DFT results

Formula & Symmetry & Case & Theory & Result \\
\hline
NaZnBi & Pnma & (101)-oriented surface & r2SCAN+rVV10 & γ_surf 0.46 J m-2 \\
La3ScGe3 & P21/c & - & PET-MAD, harmonic, on a structure that the potential relaxed and DFT didn't & MLIP-predicted lowest ω_opt(Γ) (< 0 if imaginary) 42 cm-1; highest Γ-point phonon frequency without LO-TO splitting (machine-learning potential) 225 cm-1; minimum phonon frequency over cell-doubling q-points with a machine-learned interatomic potential (negative values denote imaginary frequencies) 25 cm-1; frequency of the most unstable phonon mode with a machine-learned interatomic potential (negative, or 0 if all modes are stable) 0 cm-1; phonon ω_max (MLIP) 226 cm-1; average vibrational frequency calculated with a machine-learned force field 118 cm-1 \\
Ti8TaTlSi2C6 & P-3m1 & - & r2SCAN & net spin moment 0.00 Bohr magnetons per atom \\
Ca3Pm3TlGeN2 & R-3m & (11-20) surface & r2SCAN+rVV10 & electron work function 2.42 eV \\